a-InGaZnO₄ at a low density of 5.53 g/cm³, O atom (bonded to 2 In and 1 Ga; 2.50 Å from the defect) at interstitial H (charge +1; as a hydroxyl; nearest metals In at 2.6 Å, Zn at 2.7 Å, In at 2.8 Å, Ga at 3.0 Å and In at 3.1 Å) by r2SCAN (remark: not checked against measurements; a learned potential made the glass; without the cell's charged background, about 0.2 eV higher per unit of positive charge; with the core hole its sign may differ) -> initial-state chemical shift of the O 1s binding energy from its mean in the defect-free film -0.45 eV, O 1s BE shift (initial state only, same atom, defective minus pristine) 0.07 eV